Calculated properties

Calculations on a Si atom (bonded to 4 Cl, and to 2 O of the surface) of intact adsorbed SiCl4 on clean m-HfO2(001) (adsorbed at a surface density of 0.95 × 10¹⁴ per cm²) with PBEsol ΔSCF on r2SCAN+rVV10 geometries (remark: its lab check passed, but had no case like this; the surface is metastable, as it has a lower form; at best metastable, as a reacted form is lower) yield a Si 2p3/2 binding energy (referenced to the vacuum level of the adsorbate-free surface, calibrated to one measured line) of 107.80 eV.
Calculations on CF3COOH adsorbed on the clean m-ZrO2(-111) surface (adsorbed without dissociation, 0.75/nm²) with rev-vdW-DF2//r2SCAN+rVV10 (remark: not checked against measurements; at best metastable, as a reacted form is lower in r2SCAN+rVV10; a bond of the surface opens) yield an E_slab+ads − E_slab − E_ads,free of -1.81 eV.
With optB88-vdW//rev-vdW-DF2, we obtain for the reaction Si2Cl6* → SiCl2SiCl3* + Cl* on Si-terminated IrSi(011) (axes b < a < c) precovered with 19.1 Ir per nm² (1.57 nm² cell) (remark: the same calculation in rev-vdW-DF2 missed its lab check on clean surfaces' barriers; the surface itself rearranges; the saddle is mainly another motion than the bond's breaking; it binds differently on the clean surface) a ΔETS relative to the clean surface (gas-phase reference for both) of -0.78 eV.
With HSE06, we obtain for Ge on Al's site next to Mg on Al's site in α-Al2O3 [R-3c] (charge -1, spin 1/2, about C3 symmetry, nucleus: Al with 6 O at 1.85 to 2.00 Å, 3.53 Å from the atom with the most spin, mean of 3 alike) (remark: this charge is never the stable one; the isotropic part lacks core polarization) a ²⁷Al Fermi contact coupling A_iso of 3.17 MHz and a b(²⁷Al) = (A∥ − A_iso)/2 of 0.70 MHz.
Calculations on the band of the Si-H stretch of SiH bonded to Ge and two Si (one mode per cell) beside the reacting site before the step Si2H6(g) → Si2H5* + H* (at two bonded surface atoms (bare Ge and bare Ge)) on otherwise H-passivated (110) surface of Si (lateral cell size 1.3 nm²) with rev-vdW-DF2 (remark: not checked against measurements) yield a per-cell infrared absorption intensity for light polarized normal to the surface of 10 km/mol.
Calculations on the reaction Al(CH3CH(CH2)CH3)Cl* → Al(CH3CH(CH2)CH3)* + Cl* on Al/Ru-terminated RuAl(110) with rev-vdW-DF2 (remark: this method puts whole depositions too far uphill) yield a reaction energy relative to isolated adsorbed species, without coadsorbate interactions of 0.06 eV.
With r2SCAN, we obtain for an H atom (neighbours Ga at 1.66 Å (which has 4 O), Ga at 2.15 Å (4 O); nearest O at 2.47 and 2.52 Å) at an O vacancy holding one H (charge 0; as H on metal; the missing O was bonded to 3 Ga; nearest metals Ga at 2.0 Å, Ga at 2.1 Å, Ga at 2.1 Å, Ga at 3.0 Å and Ga at 3.2 Å) in amorphous form of Ga2O3 (remark: not checked against measurements; a learned potential made the glass; this form is never the stable one in HSE06) an isotropic part of the ¹H hyperfine tensor of 4.0 MHz, a smallest-magnitude eigenvalue of the ¹H hyperfine matrix of 2.6 MHz, a middle eigenvalue of the ¹H hyperfine matrix (ordered by magnitude) of 2.8 MHz and a ¹H hyperfine coupling tensor principal component (largest in magnitude) of 6.4 MHz.
With HSE06-D3(BJ)//r2SCAN+rVV10, we obtain for the reaction N-H* + Al(OiPr)3 → N-Al(OiPr)2* + iPrOH (first ligand exchange) on β-Si3N4(0001) surface with 6.0 NH2/nm² and 6.0 NH/nm² (periodic cell with a 1.50 nm² cross section) (remark: r2SCAN+rVV10 missed its lab check on barriers) a barrier height ΔE‡ referenced to the adsorbed reactant state of 1.18 eV, an ETS relative to the separated reactants of -1.23 eV and a reverse activation energy relative to the adsorbed products of 0.42 eV.
With binary-encounter-Bethe (BEB) theory on G0W0 levels//ωB97X-D3(BJ), we obtain for gaseous Sb(OH)(OiPr)2 (name: hydroxodiisopropoxoantimony) (remark: not checked against measurements) a total electron-impact ionization cross section at 70 eV of 26.9 Å², a total electron-impact ionization cross section at 100 eV of 26.5 Å², a total electron-impact ionization cross section at 200 eV of 21.3 Å², a total electron-impact ionization cross section at 500 eV of 12.6 Å² and a total electron-impact ionization cross section at 1000 eV of 7.66 Å².
Calculations on the complex formed by an indium monovacancy and an oxygen substitutional on phosphorus in indium phosphide (InP) (charge -1, spin 1/2, about Cs symmetry, nucleus: In with 4 P at 2.54 to 2.58 Å, 2.55 Å from the atom with the most spin, mean of 2 alike) with HSE06 (remark: the isotropic part lacks core polarization) yield an A(¹¹⁵In) principal value (smallest in magnitude) of -92.0 MHz, an intermediate-magnitude principal value of the ¹¹⁵In hyperfine tensor of -97.6 MHz and an A(¹¹⁵In) principal value (largest in magnitude) of -103 MHz.
Calculations on an N atom (in Cl2H2NV; bonded to 2 H and V; donating an H bond to O) of the adsorbed product of the step O-VCl3* + NH3 → O-VCl2(NH2)* + HCl (earlier: VCl4 binds at O-H and loses Cl as HCl) on α-cristobalite SiO2(101) with 4.9 single silanols per nm² (coverage 0.61 per nm²) with HSE06 ΔSCF on r2SCAN+rVV10 geometries (remark: not checked against measurements; the product may have lower forms) yield a ΔEB(N 1s) relative to N bound to 3 H in NH3(g) of -1.36 eV.
Calculations on the complex formed by a titanium substitutional on aluminum and a hafnium substitutional on aluminum in aluminum nitride (AlN) (charge -1, spin 3/2, about C1 symmetry, nucleus: Al with 4 N at 1.80 to 1.91 Å, 3.2 Å from the atom with the most spin) with r2SCAN on HSE06 geometries (remark: the ground state is unsure; the isotropic part lacks core polarization) yield a ²⁷Al Fermi contact coupling A_iso of 17.9 MHz and a b(²⁷Al) = (A∥ − A_iso)/2 of 1.06 MHz.
Calculations on an O atom (of a hydroxyl; neighbours Ga at 1.96 Å (which has 5 O), Zn at 2.00 Å (4 O); H at 0.976 Å; 0.98 Å from the defect) at interstitial H (charge +1; as a hydroxyl; nearest metals Ga at 2.4 Å, Zn at 2.6 Å, Zn at 2.6 Å, Ga at 2.8 Å and Zn at 3.1 Å) in In-Ga-Zn oxide (amorphous, 1:3:6 metal atomic ratio) (spectrum broadened by 1 eV, photon energies calibrated using the experimental ZnO peak) with LAK with a full core hole on r2SCAN geometries (remark: such values missed their lab check; a learned potential made the glass) yield an O K-edge onset energy (σ = 0.25 Mb) of 533.60 eV, a centroid energy of the O K-edge absorption spectrum between 528 and 548 eV of 539.45 eV, a location of the 1st of 3 maxima in the O K-edge absorption cross-section of 535.8 eV, an O K-edge photoabsorption peak location (no. 2 of 3) of 538.7 eV and an energy position of peak 3 of 3 in the O K-edge absorption spectrum of 542.2 eV.
With harmonic transition-state theory on RPBE//rev-vdW-DF2, we obtain for the reaction Zr(C2H5)Cp2Cl* + H* → ZrCp2Cl* + C2H6* on Al-terminated D023-ZrAl3(110) (remark: a lower minimum lies just before the saddle) a lg(kf/s⁻¹) at 200 °C, site-normalised, unit coverages of 0.7, a lg(kf/s⁻¹) at 300 °C, site-normalised, unit coverages of 2.6 and a lg(kf/s⁻¹) at 400 °C, site-normalised, unit coverages of 4.0.
Calculations on a titanium substitutional on yttrium in cubic yttria [Ia-3] (at the Y site with 6 O neighbors (average distance 2.28 Å), spin moment 0 μB in the +1 charge state and 1 μB in the 0 charge state) with DD-r2SCAN yield a ΔQ in the one-dimensional configuration coordinate diagram (+1/0) of 1.63 amu^½ Å and a ΔR_max between charge states +1 and 0 of 0.14 Å.
With r2SCAN-D4/SMD//B3LYP-D4, we obtain for Si nitride Si-N scission by HF (SiF3-NHSiH3 cluster, aqueous phase) (associative path, 1 extra explicit water, 1 M etchant) (remark: this method missed its lab check) a Gibbs energy ΔG at 25 °C of the third intermediate (an adduct) referenced to infinitely separated reactants of -46.0 kJ/mol and a ΔG(separated reactants → product complex) at 25 °C of -68.1 kJ/mol.
With r2SCAN on r2SCAN+rVV10 geometries, we obtain for a freestanding (001)-oriented monoclinic Hf0.5Zr0.5O2 (P21/c) thin film with a thickness of 2 cation layers (layer-by-layer Hf/Zr alternation, 2 O per surface exchanged for F (2 F per O) in a 27 Å² cell) (remark: not checked against measurements; the bare film is only metastable) a reaction energy relative to the bare film per O replaced by 2 F, consuming HF and releasing H2O (negative if favorable) of -2.509 eV.
With LAK on r2SCAN geometries, we obtain for crystalline Si3Ge (P-4m2) with 1.9×10²⁰ cm⁻³ of Al impurities at 0.521% Si-site occupancy (ordered alloy, neutral dopants (periodic supercell), site neighbored by 2 Si and 2 Ge, pristine r2SCAN lattice, site symmetry mm2, spin-orbit coupling excluded) (remark: the same calculation in HSE06 missed its lab check; another form is close in energy, and other methods may prefer it) a calculated ΔEg (undoped host, same hole density, jellium background) of 0.004 eV, an optical mass of the pristine host at the same hole density with compensating jellium of 0.329 m₀ and an unscreened plasmon energy of the undoped host at matched hole density in a homogeneous neutralizing background of 0.889 eV.
With HSE06+D3(BJ), we obtain for a near-interface Al-O bond in amorphous Al2O3 on 1L MoS2 (2.1 Å into the amorphous Al2O3 from interface 1, total charge 0, reaction: Al-O + H2 → Al-H + H-O) (remark: one path at one site in one model; may include a change elsewhere in the stack; the end differs between HSE06 and r2SCAN; not checked against measurements) a reverse barrier of 1.39 eV and an energy difference between final and initial states, E_f − Ei of 0.23 eV.
With r2SCAN ΔSCF on r2SCAN+rVV10 geometries, we obtain for a Cl atom (bonded to Al, and to Zn of the surface; Cl-Al 2.46 Å, Cl-surface Zn 2.63 Å) of intact adsorbed AlCl3 on hydroxylated wz-ZnO(0001) (5.6 μ-OH nm⁻²) (adsorbed at a surface density of 0.92 × 10¹⁴ per cm²) (remark: not checked against measurements; the slab has an unscreened polarization field; partly dissociated, with a bond stretched by over 18%; at best metastable, as a reacted form is lower; a bond of the surface opens) a Cl 2p3/2 binding energy shift relative to Cl bonded to Al in gas-phase AlCl3 of -5.08 eV, a Cl 2p3/2 binding-energy shift excluding final-state relaxation, relative to Cl bound to Al in gaseous AlCl3 of -3.38 eV and a final-state term of ΔBE(Cl 2p3/2) vs. gas-phase AlCl3 (reference Cl bonded to Al) of -1.70 eV.
With r2SCAN+rVV10, we obtain for Hf0.5Zr0.5O2:Tb (Pca2₁, 18.8% cation-site substitution, 4.69% of O sites vacant for charge balance) (fully relaxed (zero stress), one Hf13Zr13Tb6O61 SQS realization, single ferroelectric domain, Voigt axes 1 ∥ long lattice vector and 3 ∥ P counted from fluorite) (remark: not checked against measurements; the polar phase is strongly distorted; a more distorted form of the stress-free polar phase is lower) a 33 component of the piezoelectric stress tensor e of -0.28 C/m2, a 31 component of the piezoelectric stress tensor e of 0.76 C/m2, a 32 component of the piezoelectric stress tensor e of -0.33 C/m2, a 15 component of the piezoelectric stress tensor e of 0.14 C/m2 and a 24 component of the piezoelectric stress tensor e of 0.54 C/m2.
Calculations on NH2O⁻ attack on the Si-B bond of the SiH2(OH)-BH3⁻ cluster, a model of B-doped Si, in water (3 extra explicit H2O, [etchant] = 1 M, direct route, no adduct) with PBE0-D3(BJ)/SMD//B3LYP-D4 (remark: this method missed its lab check; the change with temperature is unreliable; continuum solvation is poor at so high a charge) yield a decadic logarithm of the Eyring–Polanyi rate per bond in s⁻¹ at 80 °C with etchant at 1 mol dm⁻³ of -6.0.
With DD-r2SCAN, we obtain for the complex formed by substitutional phosphorus and substitutional carbon in germanium (Ge) (overall spin moment 1 μB when the defect charge is 0, 0 μB when it is -1) (remark: the pair isn't bound at some charges; from an extrapolated curve; such barriers missed their lab check, and real ones can be far lower) a classical barrier to electron trapping by the defect in charge state 0, from configuration-coordinate curves of 0.00 eV and a ΔEb for hole capture, q = -1 (classical, from potential energy curves along the configuration coordinate) of 0.48 eV.
Calculations on As diffusion along the Σ5 (210)[001] symmetric tilt grain boundary in fcc Rh with PBEsol (remark: the same calculation in r2SCAN missed its lab check) yield an Em of the substitutional As–Rh vacancy pair along [001] of 0.99 eV, an Em of the substitutional As–Rh vacancy pair along [1-20] of 1.76 eV, an arsenic interstitial or interstitialcy migration barrier in the [001] direction of 1.10 eV and an arsenic interstitial or interstitialcy migration barrier in the [1-20] direction of 1.79 eV.